Computed values

the transition state of the gas-phase ligand exchange Ti(CH3)2Cp2 + BH3 → TiH(CH3)Cp2 + BH2CH3, singlet path | ωB97X-D3(BJ) | bond-breaking Ti···C distance: 2.17 Å | Mayer bond order of the breaking Ti–C bond: 0.96 | bond-breaking B···H distance: 1.20 Å | Mayer bond order of the breaking B–H bond: 0.96 | length of the forming Ti–H bond: 3.17 Å | Mayer bond order of the developing titanium–hydrogen bond: 0.00